First-principles data

## Be (P63/mmc), at 8 GPa
DFT-PBEsol results
density of states within about 0.2 eV of the Fermi level: 0.056 states/eV per atom
Drude plasma energy (mean over directions): 5.827 eV
Drude plasma energy (in the basal plane): 6.244 eV
Drude plasma energy (along c): 4.886 eV
resistivity times mean free path, ρλ (mean over directions): 18.54 10⁻¹⁶ Ω m²
resistivity times mean free path, ρλ (in the basal plane): 16.48 10⁻¹⁶ Ω m²

## PtFeB2 (Amm2)
DFT-PBE results
density of states within about 0.2 eV of the Fermi level: 0.393 states/eV per atom
mean Fermi velocity: 3.482 10⁵ m/s
spin polarisation near the Fermi level: -13.14 %
largest spin moment on one atom: 1.359 μB

## Si2CGe (Pmn2_1), ε_biax = +1.5% in the (001) plane, all other strains zero
DFT-PBE results
density of states within about 0.2 eV of the Fermi level: 0.181 states/eV per atom

## rock-salt VN (Fm-3m)
DFT-PBEsol results
density of states within about 0.2 eV of the Fermi level: 0.862 states/eV per atom

## CsTiSSe (Pmm2)
DFT-PBE results
density of states within about 0.2 eV of the Fermi level: 0.607 states/eV per atom
mean Fermi velocity: 1.344 10⁵ m/s
spin polarisation near the Fermi level: 90.25 %
largest spin moment on one atom: 1.160 μB

## Pd2YSi2 (I4/mmm)
BLYP results
density of states within about 0.2 eV of the Fermi level: 0.458 states/eV per atom

## Ti2PtNiSi4 (Pm), +0.8% biaxial strain in the (001) plane
PW91 results
density of states within about 0.2 eV of the Fermi level: 0.376 states/eV per atom

## Pd2Co2Fe (I4/mmm)
TPSS results
density of states within about 0.2 eV of the Fermi level: 0.775 states/eV per atom
spin polarisation near the Fermi level: -65.21 %
largest spin moment on one atom: 2.721 μB